First-principles data

* monoclinic C6H6MnN4S2 (P2_1/c): r2SCAN+rVV10 Néel temperature TN 19 K, T_MFA 72 K, Weiss constant θ -72 K, magnon band width 7.2 meV, speed of the fastest magnons 3.7 km s⁻¹
* tetragonal Ti2MoFe (P4/mmm): r2SCAN imaginary part of the interband dielectric function at 3 eV 21, imaginary part of the interband dielectric function at 5 eV 11